| crystal | symmetry | method | result |
|---|---|---|---|
| Hf<sub>3</sub>Sb<sub>4</sub>ScTi<sub>4</sub> | I4mm, tetragonal | MACE-MPA-0 (machine-learned potential) | Hill-averaged shear modulus G<sub>H</sub> 36.93 GPa; Hill-averaged Young's modulus 100.2 GPa; elastic stiffness constant C<sub>11</sub> 223.6 GPa; elastic stiffness constant C<sub>12</sub> 2.76 GPa; elastic stiffness constant C<sub>13</sub> 100.5 GPa; elastic stiffness constant C<sub>33</sub> 229.6 GPa |
| Ba<sub>2</sub>BiInO<sub>6</sub> | Fm-3m, cubic | GGA-PBEsol | Hill-averaged shear modulus G<sub>H</sub> 74.38 GPa; Hill-averaged Young's modulus 186.6 GPa; elastic stiffness constant C<sub>11</sub> 242.7 GPa; elastic stiffness constant C<sub>12</sub> 68.61 GPa; elastic stiffness constant C<sub>44</sub> 66.96 GPa; ν<sub>H</sub> 0.254 |
| ordered Hg<sub>0.5</sub>Zn<sub>0.5</sub>S | Pmn2<sub>1</sub>, orthorhombic | GGA-PBEsol | Hill-averaged shear modulus G<sub>H</sub> 23.54 GPa; Hill-averaged Young's modulus 63.29 GPa; ν<sub>H</sub> 0.344; longitudinal wave velocity of the polycrystalline aggregate 3.989 km s⁻¹; polycrystalline transverse sound velocity 1.944 km s⁻¹ |
| BiCl<sub>6</sub>CsPb | P312, trigonal | GGA-PBEsol | Hill-averaged shear modulus G<sub>H</sub> 3.35 GPa; Hill-averaged Young's modulus 9.15 GPa; elastic stiffness constant C<sub>11</sub> 20.71 GPa; elastic stiffness constant C<sub>12</sub> 14.95 GPa; elastic stiffness constant C<sub>13</sub> 8.38 GPa |